Simulation summary

[DD-r2SCAN] zinc-blende Si0.5Ge0.5, V(Si)–B(Si) complex, atomically ordered alloy, net magnetization 0 μB/cell (q = +1), 1 μB/cell (q = 0) (remark: the same atoms are lower as another defect): mass-weighted atomic displacement between the relaxed +1 and 0 charge states = 3.18 amu^½ Å, largest shift in atomic position between the relaxed +1 and 0 charge states = 0.21 angstrom
[PBEsol] alpha-cristobalite SiO2 (101) surface carrying 4.9 × 10¹⁴ single silanols/cm², band of the O-H stretch of hydrogen-bonded OH bonded to Si (the lower in wavenumber of 2 such; one mode per cell) at the reacting site after the step O-H* + RuCpEt(CO)2 → O-Ru(C5H5)(CO)2* + C2H6, 1.6 nm² per periodic cell (remark: the product may have lower forms): mean length of the bonds involved in the stretch = 0.999 angstrom
[RPBE ΔSCF on r2SCAN+rVV10 geometries] bare Ru(0001), surface Ru atom (bonded to 9 Ru, and to O of the adsorbate; 0.1 Å above the adsorbate-free surface's top heavy atom; one of 2 alike) beside intact adsorbed 2,2,6,6-tetramethyl-3,5-heptanedione (enol), coverage 0.63 per nm² (remark: its lab check passed, but had no case like this): Ru 3d5/2 binding energy (referenced to the Fermi level, calibrated to one measured line) = 279.72 eV, Ru 3d5/2 core-level shift with respect to the substrate line = -0.28 eV
[HSE06 on r2SCAN geometries] a-In–Ga–Zn–O with cation ratio In:Ga:Zn = 1:1:2, O atom (bonded to 1 Ga and 2 Zn; 3.21 Å from the defect) at an O vacancy holding one H (charge +1; as H on metal; the missing O was bonded to 2 Ga and 1 Zn; nearest metals Ga at 1.8 Å, Zn at 2.2 Å, Ga at 2.9 Å, Zn at 3.1 Å and Zn at 3.2 Å) (remark: such values missed their lab check; a learned potential made the glass; includes a lasting rearrangement of the glass): C_Q (e²qQ/h) of ¹⁷O = 4.80 MHz